DFT results

When Ir_4 on clean MgO(100) (without surface reaction) is calculated with rev-vdW-DF2 (remark: the same calculation in r2SCAN+rVV10 missed its lab check; the flat form isn't level), the energy of the heaped or upright form less the flat-lying form is -1.13 eV.

We ran LAK on r2SCAN geometries on an In atom (neighbours O at 2.03, 2.03, 2.09, 2.34 and 2.40 Å; nearest metal Ga at 3.03 Å; 3.08 Å from the defect) at interstitial H (charge +1; as a hydroxyl; nearest metals Zn at 2.4 Å, In at 2.7 Å, In at 2.9 Å, In at 2.9 Å and In at 2.9 Å) in amorphous In-Ga-Zn oxide (In:Ga:Zn = 5:1:3) (remark: such values missed their lab check, which had only other elements; a learned potential made the glass; includes a lasting rearrangement of the glass) and found that its quadrupole coupling constant C_Q of ¹¹⁵In is 355 MHz and its electric field gradient asymmetry parameter is 0.65.

When an O atom (bonded to 3 In and 1 Zn at 2.01 to 2.20 Å) in amorphous 3:2:1 indium-gallium-zinc oxide (non-defective cell, melt-quench realization 1) is calculated with r2SCAN with semicore states (remark: such values missed their lab check; a learned potential made the glass), the oxygen-17 quadrupolar coupling C_Q is 3.02 MHz.

When the gas-phase reaction SiH3Cl → SiHCl + H2 is calculated with PBE0-D3(BJ) (remark: the same calculation in ωB97M-V missed its lab check), the single-step enthalpy barrier at 298 K is 249.0 kJ mol⁻¹ and the Δ‡S (one step, 298 K, 1 bar) is 16 J/(mol K).

When polar orthorhombic (Pca21) Hf0.5Zr0.5O2 with Ce on 6.25% of the cation sites ((111) film at -3% biaxial strain, one quasi-random Hf15Zr15Ce2O64 cell, single domain, axis 1 the long one and 3 along the polarization as counted from fluorite) is calculated with r2SCAN+rVV10 (remark: not checked against measurements), the C44 is 91 GPa, the C55 is 97 GPa and the C66 is 136 GPa.

We ran LAK on r2SCAN geometries on an O atom (bonded to 3 In and 1 Zn at 2.00 to 2.35 Å) in amorphous ternary oxide containing indium and zinc in a mole ratio of 1 to 1 (non-defective cell, melt-quench realization 2) (remark: such values missed their lab check; a learned potential made the glass) and found that its oxygen-17 quadrupolar coupling C_Q is 1.76 MHz.

When a stack of orthorhombic Hf0.5Zr0.5O2(100) on amorphous SiO2 (interface 2) is calculated with TASK (remark: one small model of the interface; the same calculation in HSE06 missed its lab check), the valence band offset (VBM of orthorhombic Hf0.5Zr0.5O2 less that of amorphous SiO2) is 0.44 eV and the conduction band offset (CBM of amorphous SiO2 less that of orthorhombic Hf0.5Zr0.5O2) is 2.86 eV.

When near-interfacial V_O in model 2 of an amorphous SiO2/InGaZnO4 bilayer, both layers amorphous (within non-crystalline InGaZnO4, 3.4 Å from interface no. 2) is calculated with r2SCAN meta-GGA (remark: one site in one model; the glass itself may hold the carrier; includes a wider rearrangement of the stack; a lower structure may be missing; the same calculation in HSE06 missed its lab check), the defect level (+2/0) above EV of a-InGaZnO4 is 1.36 eV.

When thermal ALD of PtSi on Si-terminated PtSi(011) (b < a < c setting) using Pt(CH2CHCH2)2 followed by SiH2I2 (doses: 10 Pa for 2 s then 100 Pa for 10 s, with 5 s purges) is calculated with a mean-field microkinetic model on RPBE//rev-vdW-DF2 (worse than guessing on published processes) (remark: this model missed its lab check; growth from the precursor alone may be false; the model has no sink for the precursor's carbon, so any that stays limits growth; some by-products' volatility is assumed; no growth of PtSi; that may be false, as this functional puts deposition too far uphill), the net Pt deposition per ALD cycle at 100 °C is 0.00 atoms/nm² and the net Si deposition per ALD cycle at 100 °C is 0.00 atoms/nm².

When a single gas-phase pair of neutral Al and Fe atoms (lowest state found, a positive value means Fe is the positive end of the dipole) is calculated with scalar-relativistic r2SCAN, the net electric dipole at a pair distance of 0.45 Å is 1.11 D, the net electric dipole at a pair distance of 0.5 Å is 0.54 D, the net electric dipole at a pair distance of 0.6 Å is -0.10 D, the net electric dipole at a pair distance of 0.7 Å is 0.92 D, the net electric dipole at a pair distance of 0.8 Å is 1.06 D and the net electric dipole at a pair distance of 0.9 Å is 1.97 D.

When a single gas-phase pair of neutral Li and Ti atoms (state: lowest found, energy reference: free atoms) is calculated with scalar-relativistic r2SCAN (remark: not checked against measurements; r2SCAN's free Ti atom has a configuration that isn't the lowest in CCSD(T)), the interaction energy at a separation of 1.8 Å is 0.810 eV, the interaction energy at a separation of 2 Å is 0.064 eV and the interaction energy at a separation of 2.2 Å is -0.384 eV.

We ran HSE06 hybrid DFT on polar orthorhombic (Pca21) ZrO2 with Al on 6.25% of the cation sites and F on 3.12% of the anion sites (zero pressure, one Zr30Al2O62F2 SQS) (remark: not checked against measurements) and found that its calculated electronic band gap (counting any defect levels) is 5.63 eV.

We ran r2SCAN-D4//ωB97X-D3(BJ) on the electron-induced cleavage of a free CF3OH molecule into neutral CF3, the OH⁺ fragment ion and 2 outgoing electrons (parent molecule: trifluoromethanol) and found that its thermodynamic threshold energy at 0 K is 17.61 eV.

When the breaking of the boron–oxygen bond of B(OH)2–OSi(OH)3, a molecular model of borosilicate glass, by the F⁻ anion in water (extra explicit waters: 3, etchant: 1 M, mechanism: associative) is calculated with B3LYP-D4/C-PCM (remark: this method missed its lab check), the Gibbs free energy increase at 25 °C between the two points that define the ωB97M-V barrier is 62.5 kJ mol⁻¹.

When an O atom (bonded to 2 In and 1 Zn; 3.16 Å from the defect) at an O vacancy holding one H (charge +1; as H on metal; the missing O was bonded to 3 In and 1 Zn; nearest metals Zn at 1.8 Å, In at 2.2 Å, In at 2.4 Å, In at 2.6 Å and In at 3.2 Å) in amorphous 2:1:2 indium-gallium-zinc oxide is calculated with HSE06 on r2SCAN geometries (remark: such values missed their lab check; a learned potential made the glass), the oxygen-17 quadrupolar coupling C_Q is 5.02 MHz.

We ran rev-vdW-DF2 on Al(C2H5)2Cp adsorbed on Al-terminated γ-TiAl(110) (remark: some starts fell apart, so it may be short-lived) and found that its zero-point energy change on adsorption (ΔZPE) is 0 eV, its Bader net charge Q_ads is -0.83 e, its work function shift on adsorption at 1 adsorbate per 1.83 nm² is -0.28 eV and its highest unscaled harmonic adsorbate frequency ω_max is 3139 1/cm.

When an O atom (bonded to 2 In and 1 Ga; 3.89 Å from the defect) at an O vacancy (charge +2; the missing O was bonded to 3 In and 1 Zn; nearest metals In at 1.8 Å, Zn at 2.2 Å, In at 2.4 Å, In at 2.6 Å and Zn at 3.3 Å) in amorphous InGaZnO4 quenched at 270 K/ps is calculated with HSE06 on r2SCAN geometries (remark: such values missed their lab check; a learned potential made the glass; includes a lasting rearrangement of the glass), the oxygen-17 quadrupolar coupling C_Q is 6.27 MHz.

We ran ωB97X-D3(BJ) on the transition state of the gas-phase ligand metathesis of Si(CH3)4 with Zn(C2H5)2 yielding Si(CH2CH3)(CH3)3 and Zn(C2H5)(CH3) (reaction path with 2S+1 = 1) and found that its d(Zn–C) of the forming bond is 2.08 Å and its Mayer's bond order for the nascent zinc-carbon bond is 0.67.

We ran HSE06 hybrid DFT on a Si dangling bond (backed by one Ge, one O and one Si) with Al in place of the Si near the interface of HfO2/SiO2 on Si0.75Ge0.25(001) strained to Si (distance into Si0.75Ge0.25 from interface 1: 0.6 Å (upper (001) face of Si0.75Ge0.25, SiO2 overlayer)) (remark: one site in one model; shallow levels aren't counted) and found that its lowest-energy charge state over the entire Si0.75Ge0.25 bandgap is 0.00 e.

When a B atom occupying a Si lattice site in quartz (SiO2) (#154) (charge 0, spin 1/2, about C1 symmetry, nucleus: O with 1 Si at 1.66 Å, with the most spin) is calculated with r2SCAN on HSE06 geometries, the e²qQ/h for ¹⁷O is -15.3 MHz and the atomic spin population (Voronoi partitioning) is 0.899 electrons.

When a substrate-free ZrO2 film 8 cation layers thick, cut parallel to the (100) plane of the tetragonal P42/nmc crystal (indexed in a 3.6 × 3.6 × 5.2 Å basis, double-sided HF adsorption, 1 per side per 37 Å² cell) is calculated with r2SCAN+rVV10 (remark: not checked against measurements; sensitive to the arrangement of H; the k-mesh can miss a band edge), the IP (average of both sides) is 7.60 eV, the mean electron affinity of the two faces is 3.05 eV and the calculated electronic band gap (counting any surface states) is 4.55 eV.

When the gas-phase ion-pair formation e⁻ + CH2FCH=CH2 → CHFCHCH2⁺ + H⁻ + e⁻ (parent molecule: 3-fluoropropene) is calculated with ωB97M-V//ωB97X-D3(BJ) (remark: not checked against measurements), the thermodynamic threshold energy at 0 K is 10.56 eV.

We ran scalar-relativistic PBE0 on a single gas-phase pair of neutral Cu and Os atoms (state: lowest found, energy reference: free atoms) (remark: not checked against measurements) and found that its interaction energy at a separation of 0.35 Å is 7744.2 eV, its interaction energy at a separation of 0.4 Å is 5229.9 eV, its interaction energy at a separation of 0.45 Å is 3661.1 eV, its interaction energy at a separation of 0.5 Å is 2629.5 eV, its interaction energy at a separation of 0.6 Å is 1395.4 eV and its interaction energy at a separation of 0.7 Å is 753.8 eV.

We ran B2GP-PLYP-D3(BJ)//ωB97X-D3(BJ) on the gas-phase dissociative electron attachment e⁻ + tfac → CH3C(O)CHCCF3 + O⁻ (parent molecule: the neutral radical of the trifluoroacetylacetonato ligand) (remark: not checked against measurements) and found that its thermodynamic threshold energy at 0 K is 3.94 eV.

We ran HSE06 hybrid DFT on a Be atom occupying a C lattice site in 4H-SiC (k configuration on the C sublattice, M(q = +1) = 3 μ_B, M(q = 0) = 2 μ_B) (remark: one charge is never the lowest (negative U); the same atoms are lower as another defect; the spin is unsure) and found that its donor level (+1/0) above Ev is 1.12 eV and its donor level (+1/0) below Ec is 2.02 eV.

When the gas-phase reaction ZnMe(NHtBu) → ZnMe(NH2) + Me2C=CH2 is calculated with r2SCAN-D4//PBE0-D3(BJ) (remark: not checked against measurements), the enthalpy change of the reaction at 298 K is 61.7 kJ mol⁻¹.

We ran HSE06 hybrid DFT on interstitial K diffusion in cubic In2O3 (path: the lowest for long-range travel, charge +1) (remark: not checked against measurements) and found that its migration barrier is 1.83 eV.

We ran r2SCAN with semicore states on an O atom (bonded to 3 Zn at 1.83 to 1.96 Å) in amorphous 1:3:6 indium-gallium-zinc oxide (non-defective cell, melt-quench realization 1) (remark: such values missed their lab check; a learned potential made the glass) and found that its oxygen-17 quadrupolar coupling C_Q is 4.36 MHz.

When As-substituted 3C-SiC (F-43m) at a doping level of 1.5×10²¹ atoms/cm³ (3.12% of C lattice positions) (neutral dopants on a regular lattice, r2SCAN cell of the dopant-free crystal, SOC off) is calculated with TASK on r2SCAN geometries (remark: not checked against measurements), the rms electron–impurity matrix element times supercell volume at momentum transfer 1.44 Å⁻¹, 0.00 eV from the band edge is 110 eV Å³.

When an ordered alloy with Y on 1 of 4 Al sites in AlN (P63mc) (wurtzite structure, neutral Al3YN4 cell of symmetry P3m1, Y fills whole (0001) planes, in tension along [0001], other stresses relaxed) is calculated with r2SCAN meta-GGA, the transverse strain along [2-1-10] at 15% tensile strain is -1.9 %, the transverse strain along [2-1-10] at 16.2% tensile strain is -1.9 % and the transverse strain along [2-1-10] at 17.5% tensile strain is -1.6 %.

When an In atom (bonded to 6 O; to 5 O without the defect; 2.53 Å from the defect) at interstitial H (charge -1; as a hydroxyl; nearest metals In at 2.4 Å, Ga at 2.5 Å, In at 2.5 Å, In at 2.7 Å and Ga at 3.0 Å) in amorphous ternary oxide containing indium and gallium in a mole ratio of 1 to 1 is calculated with r2SCAN meta-GGA (remark: such values missed their lab check, which had only other elements; a learned potential made the glass; metals trap two of the electrons, and in HSE06 such forms are almost never as stable as charge +1; includes a lasting rearrangement of the glass), the quadrupole coupling constant C_Q of ¹¹⁵In is 152 MHz and the electric field gradient asymmetry parameter is 0.37.

We ran r2SCAN on r2SCAN+rVV10 geometries on intact adsorbed HNEt2 on pristine CoSi2(111) terminated by a complete Si–Co–Si triple layer (surface coverage 0.91 nm⁻²) and found that its electron work function (EWF) with adsorbate is 3.87 eV.